Computed values

formula, method, remark, forward barrier from the local minimum just before the transition state [eV], reverse barrier from the local minimum just after the transition state [eV]
the reaction SiCl2* → SiCl* + Cl* on Ru(0001), non-spin-polarized r2SCAN+rVV10//rev-vdW-DF2 in VASP, the same calculation in rev-vdW-DF2 missed its lab check; these minima needn't be the lowest, 0.084, 0.871
the reaction CH2C(C)O* → CHC(C)O* + H* on Rh(211), non-spin-polarized r2SCAN+rVV10//rev-vdW-DF2, the same calculation in rev-vdW-DF2 missed its lab check; these minima needn't be the lowest, 0.264, 0.685
the reaction C2H5* → C2H4* + H* on Ir(211), non-spin-polarized r2SCAN+rVV10//rev-vdW-DF2 in VASP, the same calculation in rev-vdW-DF2 missed its lab check; these minima needn't be the lowest, 0.208, 0.963
elementary step cyclo[CH2CH2CH2CH2CH2CH2]* → cyclo[CH2CH2CH2CH2CH2CH]* + H* on the Mo(110) surface, non-spin-polarized r2SCAN+rVV10//rev-vdW-DF2 in VASP, the same calculation in rev-vdW-DF2 missed its lab check; these minima needn't be the lowest, 0.691, 1.072